Within PBEsol, a neutral Si monovacancy (next to 4 Ge, 1 Hf, 5 Si and 4 Ti) in HfTi$_3$Ge$_2$Si$_6$ (C2, No. 5) (supercell size: 36 atoms, reference: pure elements) is found to have a defect formation energy of 2.7 eV. A neutral N monovacancy (site 4 of 5) in Sc$_2$GaAl$_2$N$_5$ (R3m, No. 160) (supercell size: 40 atoms, reference: pure elements) was studied in PET-OMat-S (machine-learned potential), where its defect formation energy equals 4.0 eV. Within HISS, the (110) surface of IrNi3 (P4/mmm) (9.2 Å film) (remark: doubtful: the cells may be in different spin or electronic states, so their differences needn't come from the stated change) is found to have a WF of 4.6 eV. Within LDA, Se substituting for Nb in KNbO3 (Amm2) (1 in 6) (remark: doubtful) is found to have a total magnetization of the cell of 0.168 Bohr magnetons and a largest single-site spin moment (m$_{max}$) of 0.036 Bohr magnetons.